First-principles data

PET-OMat-S (machine-learned potential) predicts that Pb₂Zr₃HfAs₂ in P-3m1, trigonal (P-3m1 ordered phase, 0% dissimilar pairs) has an energy per atom referenced to the P3m1 atomic arrangement of 1.527 meV atom⁻¹.

AM05 gives AgAuCu3In in P-3m1 (P-3m1 order with 0% unlike pairs) (remark: doubtful: it includes the strain energy of another functional's geometry) an energy per atom referenced to the P3m1 atomic arrangement of 27.60 meV atom⁻¹.

optB88-vdW gives Al₆Cu₂CoIr in P-3m1, trigonal (P-3m1 ordered phase, 33% dissimilar pairs) (remark: doubtful: it includes the strain energy of another functional's geometry) an energy per atom referenced to the P3m1 atomic arrangement of 0.050 meV atom⁻¹.

optPBE-vdW predicts that V3MnGa2C2 in P-3m1 (P-3m1 order with 17% unlike pairs) (remark: doubtful: it includes the strain energy of another functional's geometry) has an energy per atom referenced to the P3m1 atomic arrangement of 0.239 meV atom⁻¹.

LAK predicts that Hf3TaAl2C2 in P-3m1 (P-3m1 order with 17% unlike pairs) (remark: doubtful: it includes the strain energy of another functional's geometry) has an energy per atom referenced to the P3m1 atomic arrangement of 0.151 meV atom⁻¹.

M06-SX gives Nb₃TiSi₂Sn₂ in P-6m2, hexagonal (remark: doubtful: it includes the strain energy of another functional's geometry) an energy per atom referenced to the P3m1 atomic arrangement of 0.115 meV atom⁻¹.

LDA predicts that Ti3VC2P2 in P-3m1 (remark: doubtful: it includes the strain energy of another functional's geometry) has an energy per atom referenced to the P3m1 atomic arrangement of -0.507 meV atom⁻¹.